| formula | system | method | remark | isotropic part of the ²⁹Si hyperfine tensor [MHz] | axial component b of the ²⁹Si hyperfine tensor (A∥ = a + 2b) [MHz] |
|---|---|---|---|---|---|
| diamond cubic Si | substitutional gallium impurity adjacent to a substitutional indium impurity, charge -1, spin 1/2, about C3v symmetry, nucleus: Si with 3 Si at 2.33 to 2.34 Å and 1 In at 2.52 Å, 4.2 Å from the atom with the most spin, mean of 3 alike | r²SCAN on HSE06 geometries | the isotropic part lacks core polarization | -9.73 | -3.34 |
| 4H-SiC | substitutional titanium impurity at the silicon site adjacent to the silicon vacancy, 4H polytype, charge -2, spin 1, on the hexagonal site of Si and the quasi-cubic site of Si, about Cs symmetry, nucleus: Si with 4 C at 1.84 to 1.91 Å, 3.65 Å from the atom with the most spin | PBEsol on HSE06 geometries | the isotropic part lacks core polarization | 9.32 | 0.05 |